DFT results

When rhombohedral lanthanum chromium borate (R32) is calculated with r²SCAN+U, for one domain at 0 K, the abs(d<sub>33</sub>) is 0.0 pC/N.

When orthorhombic CdBeS<sub>2</sub> (Pna2<sub>1</sub>) is calculated with r²SCAN, for one domain at 0 K, the abs(d<sub>33</sub>) is 2.9 pC/N.

We ran r²SCAN+U, for one domain at 0 K on tetragonal Zn<sub>3</sub>MnFe<sub>8</sub>O<sub>16</sub> (P-4m2) and found that its abs(d<sub>33</sub>) is 0.0 pC/N.

When rhombohedral V<sub>3</sub>MoO<sub>6</sub> (R32) is calculated with r²SCAN+U+rVV10, for one domain at 0 K, the abs(d<sub>33</sub>) is 0.0 pC/N.

When β-lithium phosphate is calculated with r²SCAN, for one domain at 0 K, the abs(d<sub>33</sub>) is 6.1 pC/N.

We ran r²SCAN+U, for one domain at 0 K on tetragonal CrTiSbO<sub>6</sub> (P4<sub>2</sub>nm) and found that its abs(d<sub>33</sub>) is 1.3 pC/N.

We ran r²SCAN, for one domain at 0 K on ferroelectric sodium nitrite and found that its abs(d<sub>33</sub>) is 0.8 pC/N.

We ran r²SCAN+U, for one domain at 0 K on trigonal Ba<sub>2</sub>Co<sub>2</sub>AlF<sub>11</sub> (P3<sub>2</sub>) and found that its abs(d<sub>33</sub>) is 21.8 pC/N.